According to r2SCAN+rVV10, the band of the antisymmetric C-H stretch of CH3 bonded to N (the lower in wavenumber of 2 such; 2 modes per cell) at the reacting site before the step O-Hf(C5H5)(NMe2)(OH)* + H2O → O-Hf(C5H5)(OH)2* + HNMe2 (earlier: HfCp(NMe2)3 binds at O-H and loses NMe2 as HNMe2, then H2O replaces the grafted group's NMe2 with OH, releasing HNMe2) on α-cristobalite SiO2(101) with 4.9 single silanols per nm² (1.6 nm² cell) (remark: such values missed their lab check in r2SCAN+rVV10) has an intensity-weighted band centre (harmonic) of 2992 cm^-1, a fundamental frequency in the Morse oscillator model of 2864 cm^-1 and a harmonic wavenumber with deuterium substituted for hydrogen of 2215 cm^-1.